Simulation summary

Within DFT-r2SCAN, O-site N near the a-HfO2/a-InGaZn4O7 interface (5.5 Å into the amorphous HfO2 from interface 2, at a site bonded to 4 Hf) (remark: one site in one model; one charge is only metastable; includes a wider rearrangement of the stack; not converged with the cell's size; the same calculation in HSE06 missed its lab check) is found to have a (+5/+4) charge transition level above the VBM of amorphous InGaZn4O7 of 1.40 eV, a (+4/+3) charge transition level above the VBM of amorphous InGaZn4O7 of 1.46 eV, a (+4/-1) charge transition level above the VBM of amorphous InGaZn4O7 of 1.39 eV, a (+3/+2) charge transition level above the VBM of amorphous InGaZn4O7 of 1.46 eV, a (+2/+1) charge transition level above the VBM of amorphous InGaZn4O7 of 1.61 eV and a (+1/0) charge transition level above the VBM of amorphous InGaZn4O7 of 1.64 eV.
Ti on Hf's site next to Y on Zr's site in HfZrO4 (Pc) (polar orthorhombic phase, Hf and Zr in alternate (001) planes, charge 0, spin 1/2, about C1 symmetry, nucleus: Zr with 7 O at 1.98 to 2.29 Å, 3.15 Å from the atom with the most spin) was studied in r²SCAN on HSE06 geometries (remark: a lower, rearranged state exists), where its integrated spin magnetization in the atom's Voronoi volume equals -0.006 electrons.
Er-doped polar orthorhombic Hf0.5Zr0.5O2 (Pca2₁) with Er on 6.25% of cation sites and charge-compensating vacancies on 1.56% of O sites ((001) film at +2% biaxial strain, one quasi-random Hf15Zr15Er2O63 cell, uniform polarization reversal with the polar and spacer layers swapping roles) was studied in DFT-PBEsol (remark: the same calculation in r2SCAN+rVV10 missed its lab check; probably an upper bound; real films switch at far lower fields), where its forward intrinsic coercive field (maximum-slope estimate from the switching path) equals 24.1 MV/cm and its intrinsic coercive field from max. dE/dP along the path, backward switching equals 20.6 MV/cm.
an added chlorine atom in amorphous Ru72B28 (mean over cells) was studied in DFT-r2SCAN (remark: not checked against measurements; one hop may have a higher saddle; leaves out a cell with no converged saddle; a learned potential made the glass), where its ZPVE correction to the permeation activation energy, Cl2 gas reference equals 0.03 eV.